formula	symmetry	case	functional	result
Nb8C3N5	Pmmm	+1.5% biaxial strain in the (001) plane	DFT-PBE	N(E) within ~0.4 eV of EF 0.432 states/eV per atom; average in-plane stress (σxx + σyy)/2 (tensile > 0) 6.837 GPa
tetragonal calcium titanium oxide perovskite	-	-	MACE-MPA-0 (machine-learned potential)	maximum zone-centre vibrational frequency of the computational cell 816.3 cm^-1
Cu₂GaAlO₄	P3̄m1	uniaxially strained by +2% along [0001], zero transverse strain	DFT-PBEsol	mean nearest-neighbor separation 1.903 angstrom; d_min(O–first shell) 1.881 angstrom; d_max from O to its first coordination shell 1.987 angstrom
In₂GaP₃	P3m1	-	PET-OMAD-S (machine-learned potential)	V/N 23.6 A^3/atom